DFT results

* aluminium nitride, -4.5% uniaxial strain along [11-20], other dimensions held: r2SCAN calculated Eg 5.1 eV; vs measured: unstrained AlN (2H, P63mc): band gap = 6.2 eV (direct)
* NbWMo2Se8 [Pmm2], +1.5% biaxial strain in the (010) plane: GFN1-xTB (tight binding) calculated Eg 0.0 eV